compound & method & mean Bader charge (Bi) [e] & mean Bader charge (O) [e] & mean Bader charge (F) [e] \\
\hline
zavaritskite (BiOF) & r²SCAN & 2.09 & -1.27 & -0.81 \\